{"formula": "TiW2", "sg": "I4/mmm", "xc": "r2SCAN", "resistivity times mean free path, ρλ (mean over directions) [10⁻¹⁶ Ω m²]": 7.079, "resistivity times mean free path, ρλ (in the basal plane) [10⁻¹⁶ Ω m²]": 5.762, "resistivity times mean free path, ρλ (along c) [10⁻¹⁶ Ω m²]": 13.05, "Poisson's ratio (Hill average)": 0.400, "longitudinal speed of sound in a polycrystal [km/s]": 4.446, "transverse speed of sound in a polycrystal [km/s]": 1.815}